With PBEsol+DMFT at 600 K, we obtain for CaMn2Cl6 (space group C2/m) (double counting: following, kelvin: 600) a mean long-time local moment on manganese in dynamical mean-field theory of 4.9 μ_B.